DFT results

A substitutional Sb impurity at the Pt site (SbPt) in Sr3ZnPtO6 (R-3c, #167) (1/4 substitution) was studied in r2SCAN, where its unit-cell parameter a equals 9.664 Å, its lattice parameter c equals 11.26 Å, its mean distance between the dopant and its 6 nearest neighbours equals 1.990 Å and its ΔV_atom/V_atom equals 1.453 %.
Within r2SCAN+D3(BJ), Te substituting for S (next to 3 Sn) in Sn3GeS4Se4 (P2/m) (1 in 8) is found to have a unit-cell parameter a of 6.211 Å, a cell length b of 3.713 Å, a lattice parameter c of 12.85 Å, a mean distance between the dopant and its 3 nearest neighbours of 2.869 Å and a ΔV_atom/V_atom of 2.986 %.
Within r2SCAN, a substitutional Ag impurity at the In site (Ag_In) in wolframite-type indium orthovanadate (P2/c, #13) (1/4 substitution) is found to have a unit-cell parameter a of 4.737 Å, a cell length b of 5.692 Å, a lattice parameter c of 4.919 Å, a mean distance between the dopant and its 6 nearest neighbours of 2.179 Å and a ΔV_atom/V_atom of 0.541 %.
Ti3AlB4 (Pmmm, #47) was studied in r2SCAN, where its unit-cell parameter a equals 3.030 Å, its cell length b equals 3.291 Å and its lattice parameter c equals 8.227 Å.
A substitutional Au impurity at the Ir site (AuIr) (site 2 of 3) in MgLa2Ir4Si3 (C222, #21) (1/12 substitution) was studied in r2SCAN, where its unit-cell parameter a equals 5.945 Å, its cell length b equals 5.890 Å, its lattice parameter c equals 10.40 Å, its mean distance between the dopant and its 4 nearest neighbours equals 2.555 Å and its ΔV_atom/V_atom equals 0.851 %.
Within r2SCAN, Cu substituting for Pt in Pt4Ag5 (I4/mmm) (1 in 12) is found to have a unit-cell parameter a of 8.553 Å, a lattice parameter c of 3.975 Å, a mean distance between the dopant and its 12 nearest neighbours of 2.800 Å and a ΔV_atom/V_atom of -0.749 %.
Within r2SCAN, a substitutional Pb impurity at the Sc site (PbSc) in thortveitite-type scandium digermanate (C2/m, #12) (25% Pb substitution) is found to have a unit-cell parameter a of 6.767 Å, a cell length b of 8.723 Å, a lattice parameter c of 4.914 Å, a mean distance between the dopant and its 6 nearest neighbours of 2.345 Å and a ΔV_atom/V_atom of 3.381 %.
Within r2SCAN, Ge substituting for In (next to 4 As) in In2PAs (Pmn21) (1 in 16) is found to have a unit-cell parameter a of 4.237 Å, a cell length b of 17.11 Å, a lattice parameter c of 5.961 Å, a mean distance between the dopant and its 4 nearest neighbours of 2.515 Å and a ΔV_atom/V_atom of -0.265 %.
Within r2SCAN+rVV10, PbI2 (plumbous iodide) (Cmc2_1, #36) is found to have a unit-cell parameter a of 4.559 Å, a cell length b of 7.897 Å, a lattice parameter c of 14.14 Å, a crystallographic density Dx of 6.017 g/cm3, an average nearest-neighbor distance of 3.235 Å and an I–neighbour distance averaged over the 3 closest atoms of 3.235 Å. When PbI2 (C6 type, P-3m1) is measured, the density is 6.06 g/cm³.
Within r2SCAN, Y3Cu2Al (P4/mmm) is found to have a unit-cell parameter a of 3.487 Å and a lattice parameter c of 10.72 Å.
Within r2SCAN, Ba2ZnGa4Ge3 (P-4m2, #115) is found to have a unit-cell parameter a of 4.705 Å and a lattice parameter c of 10.23 Å.
Within r2SCAN, V5As3 (C2/c, #15) is found to have a unit-cell parameter a of 10.62 Å, a cell length b of 9.427 Å and a lattice parameter c of 4.879 Å.
A substitutional Al impurity at the Ga site (AlGa) in Y2GaTe (C2/c, #15) (1/10 substitution) was studied in r2SCAN, where its unit-cell parameter a equals 4.371 Å, its cell length b equals 23.31 Å, its lattice parameter c equals 4.176 Å, its mean distance between the dopant and its 9 nearest neighbours equals 3.023 Å and its ΔV_atom/V_atom equals 0.266 %.
Within r2SCAN, a substitutional Zn impurity at the Ga site (ZnGa) in H3GaNF3 (C2, #5) (1/6 substitution) is found to have a unit-cell parameter a of 5.455 Å, a cell length b of 9.628 Å, a lattice parameter c of 5.452 Å, a mean distance between the dopant and its 6 nearest neighbours of 1.973 Å and a ΔV_atom/V_atom of -0.380 %.
PtNi6Ge (P-6m2, #187) was studied in PBEsol, where its unit-cell parameter a equals 5.026 Å and its lattice parameter c equals 4.141 Å.
Within r2SCAN, YZn4Ga (Cmmm) is found to have a unit-cell parameter a of 5.235 Å, a cell length b of 9.309 Å, a lattice parameter c of 4.144 Å, a crystallographic density Dx of 6.910 g/cm3, an average nearest-neighbor distance of 2.642 Å and a Ga–neighbour distance averaged over the 8 closest atoms of 2.653 Å.